Crystal  Symmetry  Theory  Result
CdCs2H4  Pnma  DFT (r2SCAN)  number of 5p electrons per cesium atom in filled states 6.0; cesium 5p band centre (filled states only, valence band top at zero) -7.55 eV; number of 4d electrons per cadmium atom in filled states 10; cadmium 4d band centre (filled states only, valence band top at zero) -6.57 eV; number of 1s electrons per hydrogen atom in filled states 1.6; hydrogen 1s band centre (filled states only, valence band top at zero) -0.89 eV
AgBaSb  P-6m2  r2SCAN+rVV10  number of 5p electrons per barium atom in filled states 6.0; barium 5p band centre (filled states only, valence band top at zero) -14.18 eV; number of 4d electrons per silver atom in filled states 9.9; silver 4d band centre (filled states only, valence band top at zero) -5.29 eV; number of 5s electrons per antimony atom in filled states 1.7; antimony 5s band centre (filled states only, valence band top at zero) -9.48 eV
AgAuBa4I2  P2/m  r2SCAN+rVV10  number of 5p electrons per iodine atom in filled states 5.8; mean energy of the filled iodine 5p states measured from the Fermi level -4.94 eV
La2Mg3Ag4  Cmce  DFT (r2SCAN)  number of 5d electrons per lanthanum atom in filled states 2.5; mean energy of the filled lanthanum 5d states measured from the Fermi level -1.67 eV; number of 4f electrons per lanthanum atom in filled states 0.1; mean energy of the filled lanthanum 4f states measured from the Fermi level -1.45 eV; number of 4d electrons per silver atom in filled states 9.8; mean energy of the filled silver 4d states measured from the Fermi level -5.15 eV
Lu3O24Y13  C2  DFT (r2SCAN)  number of 5d electrons per lutetium atom in filled states 1.2; lutetium 5d band centre (filled states only, valence band top at zero) -2.11 eV; number of 4f electrons per lutetium atom in filled states 14; lutetium 4f band centre (filled states only, valence band top at zero) -1.37 eV; number of 4d electrons per yttrium atom in filled states 1.2; yttrium 4d band centre (filled states only, valence band top at zero) -2.11 eV
Cs3KSe6Th2  C2/m  r2SCAN+rVV10  number of 5p electrons per cesium atom in filled states 6.0; cesium 5p band centre (filled states only, valence band top at zero) -8.20 eV; number of 3p electrons per potassium atom in filled states 6.0; potassium 3p band centre (filled states only, valence band top at zero) -12.65 eV; number of 6d electrons per thorium atom in filled states 2.3; number of 5f electrons per thorium atom in filled states 0.6
Li2O15P2U3  I41/amd  DFT (r2SCAN)  number of 6d electrons per uranium atom in filled states 1.7; uranium 6d band centre (filled states only, valence band top at zero) -3.08 eV; number of 5f electrons per uranium atom in filled states 2.6; uranium 5f band centre (filled states only, valence band top at zero) -1.54 eV; number of 3p electrons per phosphorus atom in filled states 1.0; phosphorus 3p band centre (filled states only, valence band top at zero) -5.04 eV
Sr2CdUO6  P21/c  DFT (r2SCAN)  number of 2p electrons per oxygen atom in filled states 4.9; oxygen 2p band centre (filled states only, valence band top at zero) -1.98 eV
MnFeOTe  P21/m  DFT (r2SCAN)  number of 5s electrons per tellurium atom in filled states 1.8; mean energy of the filled tellurium 5s states measured from the Fermi level -11.70 eV; number of 5p electrons per tellurium atom in filled states 4.7; mean energy of the filled tellurium 5p states measured from the Fermi level -3.09 eV
Sr3SnS4  I4/mmm  r2SCAN+rVV10  number of 5s electrons per tin atom in filled states 1.9; tin 5s band centre (filled states only, valence band top at zero) -5.86 eV; number of 5p electrons per tin atom in filled states 1.7; number of 3p electrons per sulfur atom in filled states 5.2; sulfur 3p band centre (filled states only, valence band top at zero) -2.74 eV
La3CmO4Cl4  Pmm2  DFT (r2SCAN)  Cm 5f orbital occupancy per atom 7.1; centre of the filled Cm 5f band with respect to the valence band maximum -0.70 eV; number of 2p electrons per oxygen atom in filled states 4.7; oxygen 2p band centre (filled states only, valence band top at zero) -1.64 eV; number of 3p electrons per chlorine atom in filled states 5.4; chlorine 3p band centre (filled states only, valence band top at zero) -2.31 eV
Nb2Pd2Pt  Immm  DFT (r2SCAN)  number of 4d electrons per niobium atom in filled states 4.2; mean energy of the filled niobium 4d states measured from the Fermi level -2.58 eV; number of 4d electrons per palladium atom in filled states 9.2; mean energy of the filled palladium 4d states measured from the Fermi level -3.53 eV; number of 5d electrons per platinum atom in filled states 8.8; mean energy of the filled platinum 5d states measured from the Fermi level -4.06 eV
YRhSn  Pnma  DFT (r2SCAN)  number of 5p electrons per tin atom in filled states 2.8; mean energy of the filled tin 5p states measured from the Fermi level -3.02 eV
NiTi3V2(PO4)6  R3  r2SCAN+U  number of 3p electrons per phosphorus atom in filled states 1.0; phosphorus 3p band centre (filled states only, valence band top at zero) -7.44 eV; number of 2p electrons per oxygen atom in filled states 5.0; oxygen 2p band centre (filled states only, valence band top at zero) -5.22 eV
AsNi7  Fm-3m  DFT (r2SCAN)  number of 3d electrons per nickel atom in filled states 8.8; mean energy of the filled nickel 3d states measured from the Fermi level -2.27 eV; number of 4s electrons per arsenic atom in filled states 1.7; mean energy of the filled arsenic 4s states measured from the Fermi level -12.80 eV; number of 4p electrons per arsenic atom in filled states 3.7; mean energy of the filled arsenic 4p states measured from the Fermi level -6.07 eV
Ba2Bi2O7  Imma  DFT (r2SCAN)  number of 5p electrons per barium atom in filled states 5.9; barium 5p band centre (filled states only, valence band top at zero) -10.17 eV; number of 6s electrons per bismuth atom in filled states 1.0; bismuth 6s band centre (filled states only, valence band top at zero) -8.53 eV; number of 6p electrons per bismuth atom in filled states 1.1; bismuth 6p band centre (filled states only, valence band top at zero) -3.66 eV
Ca2LaSi4Zn4  Immm  DFT (r2SCAN)  number of 3p electrons per silicon atom in filled states 3.8; mean energy of the filled silicon 3p states measured from the Fermi level -2.90 eV
Au3BiGa2  Pmmn  DFT (r2SCAN)  number of 5d electrons per gold atom in filled states 9.6; mean energy of the filled gold 5d states measured from the Fermi level -4.92 eV; number of 4s electrons per gallium atom in filled states 1.3; mean energy of the filled gallium 4s states measured from the Fermi level -6.58 eV; number of 4p electrons per gallium atom in filled states 2.2; mean energy of the filled gallium 4p states measured from the Fermi level -3.96 eV
CaHfZn  P4/nmm  DFT (r2SCAN)  number of 5d electrons per hafnium atom in filled states 3.3; mean energy of the filled hafnium 5d states measured from the Fermi level -1.60 eV; number of 3d electrons per zinc atom in filled states 9.9; mean energy of the filled zinc 3d states measured from the Fermi level -7.23 eV
CuAg2  I4/mmm  DFT (r2SCAN)  number of 3d electrons per copper atom in filled states 9.8; mean energy of the filled copper 3d states measured from the Fermi level -2.70 eV; number of 4d electrons per silver atom in filled states 9.9; mean energy of the filled silver 4d states measured from the Fermi level -4.90 eV
CsCl-type AlGd  Pm-3m  DFT (r2SCAN)  number of 5d electrons per gadolinium atom in filled states 2.3; mean energy of the filled gadolinium 5d states measured from the Fermi level -2.21 eV; number of 4f electrons per gadolinium atom in filled states 7.0; mean energy of the filled gadolinium 4f states measured from the Fermi level -5.46 eV; number of 3p electrons per aluminum atom in filled states 2.0; mean energy of the filled aluminum 3p states measured from the Fermi level -2.13 eV
CuRuO3F  P-1  r2SCAN+U  number of 3d electrons per copper atom in filled states 9.2; copper 3d band centre (filled states only, valence band top at zero) -3.90 eV; number of 4d electrons per ruthenium atom in filled states 5.6; ruthenium 4d band centre (filled states only, valence band top at zero) -4.18 eV; number of 2p electrons per oxygen atom in filled states 4.8; oxygen 2p band centre (filled states only, valence band top at zero) -3.86 eV
AgBRh2  P-3m1  DFT (r2SCAN)  number of 4d electrons per rhodium atom in filled states 8.3; mean energy of the filled rhodium 4d states measured from the Fermi level -2.62 eV; number of 4d electrons per silver atom in filled states 9.8; mean energy of the filled silver 4d states measured from the Fermi level -4.29 eV; number of 2p electrons per boron atom in filled states 2.2; mean energy of the filled boron 2p states measured from the Fermi level -4.89 eV
Pd5PtSe12  C2/m  r2SCAN+rVV10  number of 4d electrons per palladium atom in filled states 8.7; mean energy of the filled palladium 4d states measured from the Fermi level -4.25 eV; number of 5d electrons per platinum atom in filled states 8.4; mean energy of the filled platinum 5d states measured from the Fermi level -4.38 eV; number of 4p electrons per selenium atom in filled states 4.3; mean energy of the filled selenium 4p states measured from the Fermi level -3.55 eV